First-principles data

At the MACE-MPA-0+D3(BJ) (machine-learned potential) level, an atomically thin sheet of antimony trisulfide (Sb₂S₃) (R3̄m) (thickness 1 layer) shows a cleavage energy of 0.3 J/m².

According to PBE+D3(BJ), an atomically thin sheet of 6R-lead iodide (2-layer) has a cleavage energy of 0.2 J/m².

According to rev-vdW-DF2, an atomically thin sheet of germanium telluride (GeTe) (Ibam) (2-layer) has a cleavage energy of 0.2 J/m².

At the optB88-vdW level, a sheet of Ge2SSe (Pmc21) (2 layers) shows a cleavage energy of 0.5 J/m².

At the r2SCAN+D3(BJ) level, an atomically thin sheet of ordered Hf₀.₅Zr₀.₂₅Ti₀.₂₅NBr (Fmm2) (2-layer) shows a cleavage energy of 0.3 J/m².

According to MACE-MPA-0+D3(BJ) (machine-learned potential), an atomically thin sheet of Bi1 S3 Sb1 (C2/m) (thickness 1 layer) has a cleavage energy of 0.3 J/m².

At the PBE+D3(BJ) level, an atomically thin sheet of ordered In₀.₅Ga₀.₅Se (R3m) (3-layer) shows a cleavage energy of 0.3 J/m².

According to PET-OMAD-S+D3(BJ) (machine-learned potential), an atomically thin sheet of S1 Se1 Sn1 (Cm) (thickness 1 layer) has a cleavage energy of 0.5 J/m².